Computed values

crystal	symmetry	system	theory	defect formation enthalpy ΔHf [eV]
Mg3MnN3	Cmcm	neutral N vacancy (5-fold site), 28-atom cell, from the pure elements	DFT (r2SCAN)	2.73